Ti5Ni3 [P4/mmm]
functional: MEAM (force field)
remark: without LO-TO splitting
highest phonon wavenumber at q = 0 (without LO–TO splitting): 256 cm-1

hexagonal BaCuSi [P63/mmc, No. 194]
functional: MACE-MPA-0 (machine-learned potential)
B_0: 42 GPa

Ta2Nb2TiN5 [P-6m2]
functional: DFT-r2SCAN
ρ_calc: 10.39 g/cm³
mean NN distance: 2.210 angstrom
length of lattice vector a: 2.940 angstrom
c lattice constant: 14.22 angstrom
mean distance between the titanium site and the 6 closest atoms: 2.190 angstrom

NbTa2W5 [Pm]
functional: DFT-PBEsol
DOS within ~0.2 eV of E_F: 0.477 states/eV per atom

C54 titanium digermanide [Fddd, No. 70], ε_[010] = +1.5%, uniaxial
functional: optB88-vdW
DOS within ~0.2 eV of E_F: 0.374 states/eV per atom

rhombohedral ScSe2Tl [R-3m, No. 166]
functional: PET-OMat-S (machine-learned potential)
formation energy per atom: -1.26 eV atom⁻¹

rhombohedral Br6CaLi2Mg [R3, No. 146], constrained to the Li2CaMgCl6 lattice
functional: SevenNet-l3i5 (machine-learned potential)
B_0: 55 GPa

trigonal zinc hexafluorozirconate [P-31c, No. 163]
functional: SevenNet-0 (machine-learned potential)
formation energy per atom: -3.13 eV atom⁻¹